Calculated properties

orthorhombic Co<sub>6</sub>Mn<sub>5</sub>Si in Immm by DFT (r2SCAN) → cell volume per atom 11.3 Å3/atom
pyrochlore Ge<sub>2</sub>O<sub>7</sub>Y<sub>2</sub>(211) slab in Fd-3m by DFT (r2SCAN) → IP 6.03 eV
monoclinic CdF<sub>12</sub>V<sub>2</sub> in P2<sub>1</sub> by r²SCAN+U+rVV10 → cell volume per atom 12.8 Å3/atom
cubic B<sub>3</sub>Co<sub>10</sub>Ge(110) slab in Fm-3m by DFT (r2SCAN) → surface energy γ 2.38 J m⁻²